DFT results

## alpha-GaN, vacancy–H defect pair (v_Ga–H_i), in its lowest form at each charge
HSE06 hybrid DFT results
remark: not checked against measurements
change in formation energy at a hydrostatic volume change of -1.5% (charge -2, Fermi level at the valence band top): 39 meV
change in formation energy at a hydrostatic volume change of +1.5% (charge -2, Fermi level at the valence band top): -56 meV
change in formation energy at -2% biaxial strain in the (001) plane (charge -2, Fermi level at the valence band top): -105 meV
change in formation energy at +2% biaxial strain in the (001) plane (charge -2, Fermi level at the valence band top): -327 meV
change in formation energy at -1% strain under uniaxial stress along [100] in the most favourable orientation (charge -2, Fermi level at the valence band top): -91 meV
change in formation energy at +1% strain under uniaxial stress along [100] in the most favourable orientation (charge -2, Fermi level at the valence band top): -86 meV

## gas-phase formation of WO(SiCl3)Cl3 and HCl from WOCl4 and SiHCl3 by silylation
PW6B95-D3(BJ)//ωB97X-D3(BJ) results
remark: not checked against measurements
activation enthalpy at 298 K (from separated reactants, singlet path): 144.3 kJ/mol

## H-covered Si(001)-2×1 with rebonded SB steps, reaction H(g) + H* → H2(g) (abstraction by a radical) at a surface Si atom that is rebonded to a step, 4.73 nm² cell
r2SCAN+rVV10 results
zero-point correction to the reaction energy (from the separated reactants to the separated products): 0.06 eV

## SiO2-covered Si(001) (model #3), Si atom (bonded to 4 Si at 2.39 to 2.55 Å; 0.8 Å from the defect's centre; 4.2 Å into the Si from the interface) at a Si vacancy (charge -1; spin moment 1 μB; 4.8 Å into the Si from the interface) in a stack
PBEsol ΔSCF on HSE06 geometries results
remark: atoms' shifts narrowly missed their lab check; one small model of the interface; atoms move off their sites; the frozen core made Si's shifts 12% too large in test molecules
initial-state part of the Si 2p shift (relative to the mean line inside the Si without the defect): 0.31 eV
final-state (screening) part of the Si 2p shift (relative to the mean line inside the Si without the defect): -0.22 eV

## a-In-Zn-O (cation ratio In:Zn = 2:1), O atom (bonded to 2 In and 1 Zn; 3.57 Å from the defect) at an O vacancy holding one H (charge +1; as H on metal; the missing O was bonded to 4 In; nearest metals In at 2.1 Å, In at 2.2 Å, In at 2.6 Å, In at 3.0 Å and In at 3.5 Å)
r2SCAN meta-GGA results
remark: not checked against measurements; a learned potential made the glass; without the cell's charged background, about 0.2 eV higher per unit of positive charge; with the core hole its sign may differ
initial-state O 1s binding-energy shift (relative to its element's mean in the defect-free film): -0.51 eV
initial-state O 1s binding-energy shift (relative to the same atom without the defect): 0.19 eV

## a free-standing (100) film of 6 cation layers cut from β (C2/m) Ga2O3, indexed on a 12.2 × 3.0 × 5.8 Å cell, 2×1 cell, with 4 HF taken up on each face per 35 Å² cell
one-shot HSE06 on r2SCAN+rVV10 orbitals and geometries results
remark: not checked against measurements
surface energy (mean of both faces, relative to the crystal and free HF at 0 K): -0.72 J/m²
energy relative to the bulk β (C2/m) phase and free HF at 0 K: -133.0 meV per cation
energy change from the bare film (per HF taken up, negative if favorable): -0.696 eV

## hydroxylated rutile SnO2(110), with 4.7 terminal OH and 4.7 bridging OH per nm², reaction (O)2Sn(NMe2)2* + H2O → (O)2Sn(NMe2)(OH)* + HNMe2 (co-reactant's ligand exchange; following O-H* + Sn(NMe2)4 → O-Sn(NMe2)3* + HNMe2 and then O-H* + O-Sn(NMe2)3* → (O)2Sn(NMe2)2* + HNMe2; the grafted Sn is bonded to two O of the surface), 1.29 nm² cell
r2SCAN+rVV10 results
remark: this method missed its lab check on barriers; a lower path may exist; sensitive to the slab's thickness; the starting fragment isn't quite the equation's
activation barrier (from the adsorbed state): 0.59 eV
transition-state energy (relative to the separated reactants): -0.29 eV
reverse barrier (from the adsorbed products): 0.90 eV
overall barrier (largest rise from any state to a later one, desorption included): 1.04 eV

## excess oxygen atom in a-WN, in one cell, at the most stable site, with nearby atoms W 1.99, W 2.11, W 2.17, W 2.18 Å away, without zero-point energy
r2SCAN meta-GGA results
remark: not checked against measurements; a learned potential made the glass
solution energy at the most stable site (per atom, from triplet O2 gas): -2.34 eV

## the gas-phase dissociative ionization e⁻ + B2Cl4 → BCl2BCl⁺ + Cl + 2 e⁻, parent molecule: diboron tetrachloride
ωB97M-V//ωB97X-D3(BJ) results
remark: not checked against measurements
thermochemical threshold energy at 0 K: 12.26 eV

## wurtzite AlN alloyed with Ca and Ta at 8.33% and 4.17% of the cation sites, respectively, stress-free, one quasi-random Al42Ca4Ta2N48 cell, single domain
DFT (PBEsol) results
remark: the same calculation in r2SCAN+rVV10 missed its lab check
piezoelectric constant d33: 9.6 pm/V
piezoelectric constant d31: -3.8 pm/V
piezoelectric constant d15: -3.7 pm/V
piezoelectric constant d33,f of a clamped film (along c): 6.40 pm/V

## the gas-phase dissociative electron attachment e⁻ + CHF2O → COF2⁻ + H, parent molecule: difluoromethoxy radical
PBE0-D3(BJ)//ωB97X-D3(BJ) results
remark: not checked against measurements
thermochemical threshold energy at 0 K: 0.18 eV

## (42-63) twin boundary of MoP with the WC structure
r2SCAN meta-GGA results
shortest Mo-Mo distance: 2.76 Å
shortest Mo-P distance: 2.34 Å
shortest P-P distance: 2.22 Å

## SiFCH3 adsorbed on Ni-terminated δ-Ni2Si(100) (axes b < a < c)
rev-vdW-DF2 results
remark: this method missed its lab check
formation energy (against CH4(g), SiH4(g), HF(g) and H2(g)): -1.95 eV

## a-In-Ga-O (cation ratio In:Ga = 1:1), O atom (bonded to 1 In and 2 Ga; 3.36 Å from the defect) at interstitial H (charge +1; as a hydroxyl; nearest metals In at 2.6 Å, In at 2.7 Å, Ga at 2.8 Å, In at 2.8 Å and Ga at 2.9 Å)
r2SCAN meta-GGA results
remark: not checked against measurements; a learned potential made the glass; without the cell's charged background, about 0.2 eV higher per unit of positive charge; with the core hole its sign may differ
initial-state O 1s binding-energy shift (relative to its element's mean in the defect-free film): 0.69 eV
initial-state O 1s binding-energy shift (relative to the same atom without the defect): 0.09 eV

## cubic Rh (No. 225), under a constant hydrostatic tension of 2 GPa, in tension along [100], other stresses relaxed, stress and strain counted from the hydrostatic state
r2SCAN meta-GGA results
remark: run without spin, though a magnetic state lies lower at the highest stress; past the first instability in r2SCAN
strain enthalpy (at 12.5% tensile strain): 175.3 meV/atom
strain enthalpy (at 15% tensile strain): 237.3 meV/atom
strain enthalpy (at 17.5% tensile strain): 301.5 meV/atom
strain enthalpy (at 20% tensile strain): 366.6 meV/atom
strain enthalpy (at 22.5% tensile strain): 432.4 meV/atom
strain enthalpy (at 25% tensile strain): 498.8 meV/atom

## antipolar orthorhombic (Pbca) Hf0.5Zr0.5O2 with Te on 6.25% of the cation sites, stress-free, one quasi-random Hf15Zr15Te2O64 cell
HSE06 on r2SCAN+rVV10 geometries results
remark: not checked against measurements
calculated band gap (counting any defect levels): 4.38 eV

## EtI adsorbed on α-cristobalite SiO2(101) with 4.9 single silanols per nm², coverage 0.61 per nm², intact
r2SCAN+rVV10 results
net Bader charge on the adsorbate: 0.05 e
vacuum level shift on adsorption: -0.05 eV

## (0001) face of alpha-phase Al2O3, fluorinated to 15.3 bridging F per nm², surface F atom (bonded to Si of the adsorbate; 2.2 Å above the adsorbate-free surface's top heavy atom) beside reacted SiH2 (turned into FH2Si (with F from the slab, on Al)), coverage 0.73 per nm²
r2SCAN+rVV10 results
remark: other products may be lower
bond length F-Si (to the adsorbate): 1.61 Å

## unpassivated Ru(0001) surface, reaction H2O → OH* + H* (dissociative adsorption), 1.01 nm² cell
RPBE//r2SCAN+rVV10 results
remark: r2SCAN+rVV10 missed its lab check on barriers
activation barrier (from the adsorbed state): 0.89 eV
transition-state energy (relative to the separated reactants): 0.74 eV
reverse barrier: 1.03 eV

## am-HfO2 with 6.7 F per nm² of surface, reaction Hf(CO)* + CO(g) → Hf(CO)2* at a top Hf atom (originally bonded to 5 F and 1 O), 1.19 nm² cell
r2SCAN+rVV10 results
remark: not checked against measurements; a state may be metastable; one patch of a glass that a learned potential made; the surface is metastable, as it has a lower form
reaction energy of the ligand's uptake: 0.12 eV

## a free-standing (100) film of 12 cation layers cut from antipolar orthorhombic (Pbca) ZrO2, indexed on a 10.1 × 5.3 × 5.1 Å cell, bare
r2SCAN on r2SCAN+rVV10 geometries results
remark: not checked against measurements
surface energy (mean of both faces): 1.88 J/m²
energy relative to the bulk monoclinic (P21/c) phase: 301.1 meV per cation
energy of the crystal that it was cut from relative to the bulk monoclinic (P21/c) phase: 39.8 meV per cation
magnitude of the difference between its faces' vacuum levels: 0.01 eV

## reaction TiF4(g) + 3/2 Si2Cl6(g) + 9/2 H2(g) → TiSi2(s) + SiF4(g) + 9 HCl(g)
ωB97M-V with measured sublimation enthalpies and rev-vdW-DF2's formation energy of the solid results
remark: this method missed its lab check
reaction enthalpy at 298 K: 4.52 eV

## a-InGaZnO (In:Ga:Zn = 5:1:3), O atom (neighbours Zn at 1.96 Å (which has 4 O), In at 2.04 Å (5 O), In at 2.15 Å (5 O), In at 2.41 Å (6 O)), defect-free, quenched sample 4
LAK ΔSCF on r2SCAN geometries results
remark: not checked against measurements; a learned potential made the glass
core-level O 1s binding-energy shift (relative to its element's mean in the defect-free film): 0.02 eV

## a-In-Ga-O (cation ratio In:Ga = 1:5), Ga atom (bonded to 4 O at 1.80 to 1.91 Å), defect-free, quenched sample 2
LAK on r2SCAN geometries results
remark: such values missed their lab check; a learned potential made the glass
quadrupole coupling C_Q of ⁷¹Ga: 16.1 MHz